Relaxed structures from a DFT study of these cases:
- the reaction Mg(NH2)* + F* + NH3(g) → Mg(NH2)2* + HF(g) at a top Mg atom (originally bonded to 5 F) on MgF2(110)
- the reaction Mg(NH2)2* → Mg vacancy + Mg(NH2)2(g) at a top Mg atom (originally bonded to 5 F) on MgF2(110)
- the reaction Mg* + 2 F* → Mg vacancy + MgF2(g) at a top Mg atom (originally bonded to 5 F) on MgF2(110)
- the reaction Mg* + 2 F* + 2 NH3(g) → Mg vacancy + Mg(NH2)2(g) + 2 HF(g) at a top Mg atom (originally bonded to 5 F) on MgF2(110)
- the vacancy left by removing a top Mg atom (originally bonded to 5 F) and 2 F on MgF2(110)
- the etch reaction MgF2(s) + 2 NH3(g) → Mg(NH2)2(g) + 2 HF(g) of bulk MgF2 (P42/mnm)
- a top Mg atom (originally bonded to 5 F) carrying 1 NH2 (the surface has 1 F fewer) on MgF2(110)
- a top Mg atom (originally bonded to 5 F) carrying 2 NH2 (the surface has 2 F fewer) on MgF2(110)

They can include metastable forms and reference structures, such as a clean host or a free molecule. Learned potentials proposed many of the starting structures, and made any amorphous part.

A slab (F94H4Mg48N2), relaxed in r2SCAN+rVV10 with the first 40 atoms held:
148
Lattice="13.0206 0 0 6.5103 12.1487 0 0 0 30" pbc="T T F"
F 0.002 -0.001 6
F 6.512 -0.001 6
F 6.512 3.036 6
F 13.023 3.036 6
F 6.512 6.074 6
F 13.022 6.073 6
F 6.512 9.111 6
F 13.022 9.111 6
Mg 6.51 1.518 7.135
Mg 13.02 1.518 7.135
Mg 6.51 4.555 7.135
Mg 13.02 4.555 7.135
Mg 6.51 7.592 7.135
Mg 13.02 7.592 7.135
Mg 6.51 10.629 7.135
Mg 13.02 10.629 7.135
F 2.028 1.517 7.167
F 4.482 1.518 7.162
F 8.538 1.517 7.167
F 10.992 1.518 7.162
F 4.481 4.555 7.162
F 8.538 4.554 7.167
F 10.992 4.554 7.162
F 15.048 4.555 7.167
F 4.481 7.592 7.163
F 8.538 7.591 7.167
F 10.992 7.591 7.162
F 15.048 7.592 7.167
F 8.538 10.629 7.167
F 10.992 10.629 7.162
F 15.048 10.629 7.167
F 17.503 10.629 7.162
Mg 3.255 -0.001 7.346
Mg 9.765 -0.001 7.346
Mg 3.255 3.036 7.346
Mg 9.765 3.036 7.346
Mg 3.255 6.074 7.346
Mg 9.765 6.073 7.346
Mg 9.765 9.11 7.346
Mg 16.275 9.111 7.346
F 13.006 0.001 8.546
F 6.504 3.039 8.536
F 13 3.035 8.549
F 6.501 6.072 8.544
F 6.483 9.109 8.548
F 12.99 9.113 8.55
F 13.017 12.147 8.542
F 13.007 6.07 8.553
F 3.29 0.016 9.271
F 9.8 0.001 9.258
F 3.297 3.031 9.288
F 9.806 3.038 9.257
F 3.287 6.051 9.259
F 9.799 6.073 9.259
F 9.804 9.109 9.257
F 16.317 9.119 9.252
Mg 0.038 0 10.517
F 1.314 1.526 10.495
F 7.834 1.524 10.476
Mg 9.786 1.519 10.521
Mg 6.536 3.039 10.493
Mg 13.05 3.036 10.526
F 14.33 4.546 10.506
F 7.833 4.558 10.473
Mg 9.788 4.557 10.524
Mg 6.535 6.081 10.515
Mg 13.052 6.072 10.54
F 7.823 7.602 10.478
Mg 9.777 7.589 10.53
F 14.319 7.611 10.478
Mg 16.275 7.597 10.501
Mg 6.511 9.107 10.531
Mg 13.021 9.112 10.535
F 7.804 10.606 10.475
Mg 9.76 10.631 10.528
F 14.336 10.611 10.464
Mg 16.287 10.632 10.528
Mg 13.055 12.139 10.512
Mg 3.282 1.528 10.623
F 5.252 1.512 10.564
F 11.741 1.515 10.58
Mg 3.269 4.533 10.6
F 5.241 4.557 10.588
F 11.742 4.551 10.579
F 5.219 7.585 10.565
F 11.733 7.579 10.579
F 11.728 10.644 10.587
F 18.244 10.644 10.578
F 9.725 0.008 11.808
F 9.747 3.037 11.805
F 9.741 6.061 11.815
F 16.168 6.127 11.768
F 9.746 9.094 11.799
F 16.256 9.12 11.801
F 9.593 12.099 11.812
F 3.221 3.04 11.906
F 0.105 0.027 12.513
F 13.104 3.002 12.527
F 6.712 3.061 12.485
F 6.695 6.116 12.49
F 13.13 6.056 12.533
F 6.559 9.107 12.521
F 13.086 9.107 12.523
F 13.274 12.089 12.481
F 4.646 1.332 13.279
F 4.593 4.768 13.493
Mg 9.715 0.001 13.714
Mg 9.794 3.053 13.706
Mg 9.801 6.06 13.726
Mg 16.256 6.104 13.665
Mg 9.793 9.095 13.708
Mg 16.315 9.124 13.712
Mg 9.798 12.136 13.742
Mg 6.511 1.517 13.758
F 10.961 1.503 13.843
Mg 6.526 4.566 13.803
F 4.51 7.603 13.849
F 11.029 10.599 13.837
F 17.522 10.668 13.839
Mg 12.927 1.505 13.863
Mg 3.711 3.031 13.948
F 11.041 4.543 13.868
Mg 6.536 7.579 13.936
F 11.029 7.575 13.855
Mg 13.049 7.592 13.943
Mg 6.546 10.618 13.932
F 8.553 10.575 13.93
Mg 13.035 10.632 13.931
F 8.524 1.573 14.01
F 8.556 4.529 14.01
Mg 13.159 4.535 13.957
F 8.575 7.573 13.988
F 15.069 7.633 13.954
F 15.068 10.62 14.014
F 15.183 4.555 14.051
N 2.631 1.53 14.912
F 12.988 0.024 15.033
F 6.428 0.076 15.013
F 13.004 2.972 15.049
F 6.484 6.012 15.047
N 5.638 3.029 15.128
F 13.026 6.063 15.077
F 6.465 9.1 15.074
F 12.986 9.119 15.079
H 1.765 1.663 15.423
H 3.29 1.4 15.687
H 5.754 2.254 15.782
H 5.683 3.815 15.778

A slab (F94H4Mg48N2), relaxed in r2SCAN+rVV10 with the first 40 atoms held:
148
Lattice="13.0206 0 0 6.5103 12.1487 0 0 0 30" pbc="T T F"
F 0.002 -0.001 6
F 6.512 -0.001 6
F 6.512 3.036 6
F 13.023 3.036 6
F 6.512 6.074 6
F 13.022 6.073 6
F 6.512 9.111 6
F 13.022 9.111 6
Mg 6.51 1.518 7.135
Mg 13.02 1.518 7.135
Mg 6.51 4.555 7.135
Mg 13.02 4.555 7.135
Mg 6.51 7.592 7.135
Mg 13.02 7.592 7.135
Mg 6.51 10.629 7.135
Mg 13.02 10.629 7.135
F 2.028 1.517 7.167
F 4.482 1.518 7.162
F 8.538 1.517 7.167
F 10.992 1.518 7.162
F 4.481 4.555 7.162
F 8.538 4.554 7.167
F 10.992 4.554 7.162
F 15.048 4.555 7.167
F 4.481 7.592 7.163
F 8.538 7.591 7.167
F 10.992 7.591 7.162
F 15.048 7.592 7.167
F 8.538 10.629 7.167
F 10.992 10.629 7.162
F 15.048 10.629 7.167
F 17.503 10.629 7.162
Mg 3.255 -0.001 7.346
Mg 9.765 -0.001 7.346
Mg 3.255 3.036 7.346
Mg 9.765 3.036 7.346
Mg 3.255 6.074 7.346
Mg 9.765 6.073 7.346
Mg 9.765 9.11 7.346
Mg 16.275 9.111 7.346
F 0 0 8.542
F 13.025 3.039 8.537
F 13.025 6.071 8.545
F 6.538 9.113 8.548
F 13.045 9.106 8.549
F 6.519 0 8.553
F 6.524 3.037 8.557
F 6.519 6.071 8.552
F 3.221 0.017 9.26
F 9.734 0.001 9.259
F 3.215 3.038 9.285
F 9.728 3.037 9.258
F 9.734 6.074 9.26
F 16.245 6.05 9.261
F 9.729 9.105 9.255
F 16.236 9.118 9.252
F 5.195 1.526 10.504
Mg 9.742 1.518 10.528
F 11.697 1.525 10.479
Mg 6.482 3.032 10.548
Mg 12.994 3.038 10.494
F 5.198 4.544 10.516
Mg 9.744 4.557 10.527
F 11.7 4.554 10.479
Mg 6.48 6.072 10.534
Mg 12.993 6.08 10.516
F 5.214 7.61 10.475
Mg 9.756 7.592 10.534
F 11.709 7.603 10.478
Mg 16.278 7.595 10.502
Mg 6.509 9.113 10.532
Mg 13.02 9.106 10.533
Mg 9.769 10.627 10.511
F 11.726 10.605 10.475
Mg 16.264 10.631 10.532
F 18.216 10.611 10.464
Mg 12.985 12.147 10.539
Mg 19.494 12.139 10.511
F 1.26 1.512 10.566
Mg 3.231 1.533 10.593
F 7.788 1.512 10.584
Mg 3.239 4.535 10.602
F 7.789 4.554 10.584
F 14.288 4.557 10.589
F 7.8 7.582 10.577
F 14.312 7.582 10.57
F 7.802 10.644 10.577
F 14.308 10.639 10.582
F 9.806 0.006 11.81
F 9.781 3.039 11.806
F 3.366 6.123 11.773
F 9.803 6.068 11.812
F 9.792 9.109 11.804
F 16.306 9.111 11.797
F 9.924 12.105 11.773
F 3.251 3.029 11.904
F 6.414 3.01 12.547
F 12.837 3.051 12.494
F 6.402 6.073 12.523
F 12.831 6.109 12.493
F 6.455 9.12 12.521
F 12.963 9.098 12.525
F 12.91 12.143 12.538
F 19.284 12.096 12.48
F 1.851 1.301 13.328
F 14.936 4.766 13.498
Mg 3.285 0.046 13.672
Mg 9.764 0 13.72
Mg 9.675 3.046 13.709
Mg 3.291 6.09 13.672
Mg 9.756 6.077 13.721
Mg 9.746 9.129 13.716
Mg 16.257 9.114 13.707
F 8.511 1.496 13.827
Mg 12.979 1.507 13.773
F 8.494 4.587 13.831
Mg 12.994 4.562 13.804
F 8.518 7.595 13.849
F 15.033 10.628 13.812
F 8.528 10.658 13.837
Mg 2.728 2.994 13.92
Mg 6.418 4.558 13.925
Mg 6.498 7.607 13.938
Mg 13.006 7.573 13.937
F 15.034 7.59 13.852
Mg 6.501 10.647 13.929
Mg 13.01 10.605 13.94
Mg 6.478 1.472 13.958
F 10.966 1.576 14.009
F 10.965 4.509 14.012
F 4.476 7.626 13.956
F 10.965 7.597 13.989
F 10.985 10.625 13.977
F 17.479 10.631 14.008
F 4.356 4.529 14.067
N 4.267 1.62 14.594
H 4.758 2.49 14.803
F 13.058 0.077 15.03
F 13.037 6.002 15.048
F 6.631 3.044 15.073
N 13.917 3.012 15.133
F 6.509 6.077 15.065
F 6.569 9.134 15.073
F 13.069 9.084 15.08
F 13.165 12.104 15.099
H 4.307 1.197 15.525
H 13.83 2.225 15.777
H 13.85 3.792 15.788

A slab (F94H4Mg48N2), relaxed in r2SCAN+rVV10 with the first 40 atoms held:
148
Lattice="13.0206 0 0 6.5103 12.1487 0 0 0 30" pbc="T T F"
F 0.002 -0.001 6
F 6.512 -0.001 6
F 6.512 3.036 6
F 13.023 3.036 6
F 6.512 6.074 6
F 13.022 6.073 6
F 6.512 9.111 6
F 13.022 9.111 6
Mg 6.51 1.518 7.135
Mg 13.02 1.518 7.135
Mg 6.51 4.555 7.135
Mg 13.02 4.555 7.135
Mg 6.51 7.592 7.135
Mg 13.02 7.592 7.135
Mg 6.51 10.629 7.135
Mg 13.02 10.629 7.135
F 2.028 1.517 7.167
F 4.482 1.518 7.162
F 8.538 1.517 7.167
F 10.992 1.518 7.162
F 4.481 4.555 7.162
F 8.538 4.554 7.167
F 10.992 4.554 7.162
F 15.048 4.555 7.167
F 4.481 7.592 7.163
F 8.538 7.591 7.167
F 10.992 7.591 7.162
F 15.048 7.592 7.167
F 8.538 10.629 7.167
F 10.992 10.629 7.162
F 15.048 10.629 7.167
F 17.503 10.629 7.162
Mg 3.255 -0.001 7.346
Mg 9.765 -0.001 7.346
Mg 3.255 3.036 7.346
Mg 9.765 3.036 7.346
Mg 3.255 6.074 7.346
Mg 9.765 6.073 7.346
Mg 9.765 9.11 7.346
Mg 16.275 9.111 7.346
F 13.02 0.001 8.542
F 13.026 3.038 8.537
F 13.023 6.071 8.544
F 6.537 9.112 8.548
F 13.042 9.108 8.549
F 6.514 0.003 8.556
F 6.52 3.035 8.558
F 6.515 6.069 8.555
F 3.229 0.017 9.261
F 9.741 0.002 9.258
F 3.222 3.034 9.283
F 9.734 3.038 9.259
F 9.742 6.074 9.259
F 16.251 6.053 9.257
F 9.735 9.106 9.256
F 16.242 9.118 9.251
Mg 6.483 -0.001 10.544
F 5.199 1.531 10.537
Mg 9.748 1.518 10.528
F 11.702 1.527 10.487
Mg 6.493 3.036 10.547
Mg 13 3.038 10.494
F 5.2 4.541 10.528
Mg 9.748 4.557 10.528
F 11.703 4.552 10.487
Mg 6.483 6.071 10.543
Mg 12.994 6.083 10.515
F 5.216 7.609 10.484
Mg 9.759 7.591 10.534
F 11.711 7.605 10.482
Mg 16.279 7.598 10.502
Mg 6.514 9.111 10.534
Mg 13.024 9.109 10.534
Mg 9.771 10.627 10.515
F 11.729 10.61 10.488
Mg 16.269 10.631 10.529
F 18.219 10.608 10.465
Mg 19.496 12.136 10.512
F 1.261 1.508 10.565
Mg 3.23 1.528 10.594
F 7.795 1.514 10.576
Mg 3.239 4.541 10.589
F 7.795 4.556 10.574
F 14.289 4.562 10.578
F 7.803 7.581 10.572
F 14.314 7.582 10.561
F 7.804 10.643 10.571
F 14.314 10.638 10.568
F 9.812 0.004 11.808
F 9.781 3.038 11.809
F 3.357 6.124 11.768
F 9.806 6.068 11.812
F 9.789 9.106 11.804
F 16.304 9.114 11.798
F 9.906 12.102 11.78
F 3.21 3.042 11.888
F 6.46 3.024 12.549
F 12.863 3.051 12.499
F 6.423 6.073 12.534
F 12.837 6.11 12.493
F 6.473 9.117 12.523
F 12.982 9.095 12.525
F 12.973 12.133 12.541
F 19.28 12.087 12.482
F 1.832 1.273 13.361
F 14.933 4.785 13.514
H 4.682 2.388 13.578
Mg 3.299 0.023 13.693
Mg 9.683 3.049 13.713
Mg 3.303 6.103 13.667
Mg 9.762 6.077 13.722
Mg 9.755 9.12 13.716
Mg 16.264 9.114 13.71
Mg 16.31 12.138 13.718
F 8.55 1.478 13.838
Mg 12.97 1.492 13.773
F 8.507 4.589 13.842
Mg 12.987 4.571 13.807
F 15.05 10.632 13.831
Mg 2.656 3.005 13.896
F 4.488 7.633 13.949
Mg 6.509 7.601 13.942
F 8.528 7.593 13.853
Mg 13.014 7.574 13.939
F 15.042 7.593 13.856
Mg 6.514 10.637 13.936
F 8.537 10.644 13.859
Mg 13.022 10.601 13.946
Mg 6.561 1.452 13.974
F 10.982 1.582 14.004
F 10.974 4.508 14.007
Mg 6.43 4.553 13.968
F 10.976 7.592 13.983
F 11.002 10.601 13.96
F 17.496 10.618 14.002
F 4.388 4.579 14.054
N 4.333 1.703 14.248
F 13.037 0.068 15.037
F 6.691 3.02 15.084
N 13.91 3.013 15.142
F 13.032 6.005 15.053
F 6.538 6.085 15.086
F 6.575 9.126 15.079
F 13.082 9.08 15.085
F 13.155 12.093 15.117
H 4.662 2.008 15.16
H 13.812 2.222 15.78
H 13.845 3.791 15.8

A slab (F94H4Mg48N2), relaxed in r2SCAN+rVV10 with the first 40 atoms held:
148
Lattice="13.0206 0 0 6.5103 12.1487 0 0 0 30" pbc="T T F"
F 0.002 -0.001 6
F 6.512 -0.001 6
F 6.512 3.036 6
F 13.023 3.036 6
F 6.512 6.074 6
F 13.022 6.073 6
F 6.512 9.111 6
F 13.022 9.111 6
Mg 6.51 1.518 7.135
Mg 13.02 1.518 7.135
Mg 6.51 4.555 7.135
Mg 13.02 4.555 7.135
Mg 6.51 7.592 7.135
Mg 13.02 7.592 7.135
Mg 6.51 10.629 7.135
Mg 13.02 10.629 7.135
F 2.028 1.517 7.167
F 4.482 1.518 7.162
F 8.538 1.517 7.167
F 10.992 1.518 7.162
F 4.481 4.555 7.162
F 8.538 4.554 7.167
F 10.992 4.554 7.162
F 15.048 4.555 7.167
F 4.481 7.592 7.163
F 8.538 7.591 7.167
F 10.992 7.591 7.162
F 15.048 7.592 7.167
F 8.538 10.629 7.167
F 10.992 10.629 7.162
F 15.048 10.629 7.167
F 17.503 10.629 7.162
Mg 3.255 -0.001 7.346
Mg 9.765 -0.001 7.346
Mg 3.255 3.036 7.346
Mg 9.765 3.036 7.346
Mg 3.255 6.074 7.346
Mg 9.765 6.073 7.346
Mg 9.765 9.11 7.346
Mg 16.275 9.111 7.346
F 6.501 0.001 8.545
F 6.504 3.033 8.536
F 12.999 3.037 8.549
F 6.507 6.074 8.542
F 13.005 6.071 8.546
F 6.48 9.109 8.549
F 12.992 9.113 8.548
F 13.007 0.002 8.554
F 3.289 0.021 9.259
F 9.8 -0.001 9.259
F 3.299 3.041 9.289
F 9.807 3.035 9.257
F 3.292 6.057 9.272
F 9.801 6.071 9.257
F 9.808 9.102 9.252
F 16.315 9.112 9.257
Mg 0.032 0.001 10.541
F 1.309 1.525 10.505
F 7.834 1.515 10.472
Mg 9.788 1.515 10.524
Mg 6.537 3.033 10.493
Mg 13.051 3.036 10.526
F 7.835 4.548 10.474
F 14.335 4.546 10.495
Mg 9.787 4.553 10.521
Mg 6.546 6.082 10.511
Mg 13.06 6.073 10.518
F 7.827 7.61 10.462
Mg 9.779 7.589 10.528
F 14.314 7.614 10.474
Mg 16.271 7.59 10.528
Mg 6.511 9.109 10.534
Mg 13.023 9.114 10.531
F 7.809 10.61 10.475
Mg 9.765 10.624 10.502
F 14.334 10.62 10.476
Mg 16.287 10.633 10.529
Mg 13.047 12.141 10.515
Mg 3.269 1.539 10.6
F 5.242 1.516 10.59
F 11.743 1.521 10.583
Mg 3.283 4.545 10.624
F 5.253 4.56 10.564
F 11.742 4.558 10.583
F 5.219 7.577 10.589
F 11.735 7.577 10.581
F 11.73 10.636 10.569
F 18.245 10.642 10.582
F 9.739 0.011 11.815
F 9.746 3.036 11.804
F 9.725 6.064 11.807
F 16.104 6.123 11.813
F 9.746 9.1 11.801
F 16.254 9.128 11.799
F 9.656 12.094 11.769
F 3.217 3.032 11.907
F 0.114 0.017 12.534
F 6.718 3.011 12.485
F 13.107 3.069 12.526
F 13.129 6.044 12.513
F 6.768 6.132 12.481
F 6.582 9.114 12.522
F 13.077 9.113 12.52
F 13.211 12.105 12.491
F 4.648 4.737 13.273
F 4.594 1.305 13.49
Mg 9.804 0.013 13.725
Mg 9.796 3.02 13.706
Mg 3.299 6.09 13.743
Mg 9.718 6.072 13.713
Mg 9.814 9.095 13.713
Mg 16.309 9.129 13.707
Mg 9.748 12.116 13.666
Mg 6.528 1.505 13.803
Mg 6.511 4.553 13.758
F 10.965 4.569 13.841
F 11.018 7.549 13.831
F 4.526 7.627 13.831
F 11.025 10.619 13.841
F 11.043 1.53 13.867
Mg 3.704 3.042 13.947
Mg 12.93 4.565 13.863
Mg 6.531 7.59 13.931
Mg 13.062 7.601 13.931
F 15.07 7.65 13.933
Mg 6.544 10.629 13.942
Mg 13.049 10.64 13.936
F 17.544 10.648 13.853
F 8.558 1.544 14.014
Mg 13.161 1.537 13.958
F 8.527 4.499 14.012
F 8.565 7.601 14.018
F 8.565 10.586 13.958
F 15.088 10.647 13.994
F 2.166 1.518 14.053
N 2.645 4.557 14.92
F 6.484 0.059 15.046
F 13.008 3.098 15.05
F 6.425 5.996 15.012
F 12.996 6.047 15.032
F 0.003 0.007 15.076
N 5.637 3.043 15.127
F 6.477 9.101 15.079
F 12.97 9.117 15.073
H 14.802 4.46 15.443
H 3.322 4.66 15.682
H 5.682 2.253 15.773
H 5.755 3.814 15.785
